First-principles data

bare Ru(0001), C atom (bonded to 3 H and Pt, and to Ru of the surface; one of 2 alike) of intact adsorbed Pt(MeCp)Me3, coverage 0.99 per nm² by PBEsol ΔSCF on r2SCAN+rVV10 geometries (remark: not checked against measurements; partly dissociated, with a bond stretched by over 18%; at best metastable, as a reacted form is lower) => C 1s binding energy shift relative to C bonded to 3 H and Pt in gas-phase MeCpPtMe3, with the work function of the adsorbate-free surface added -0.38 eV
bare monoclinic-phase HfO$_{2}$ ($\bar{1}$11) substrate, C atom (bonded to H, 2 C and Ru; one of 7 alike) of intact adsorbed Ru(EtCp)2, coverage 0.76 per nm² by HSE06 ΔSCF on r2SCAN+rVV10 geometries (remark: not checked against measurements) => core-level C 1s binding-energy shift (relative to C bonded to H, 2 C and Ru in gaseous Ru(EtCp)2, 1.43, 1.43 and 2.18 Å from its heavy neighbours) 0.14 eV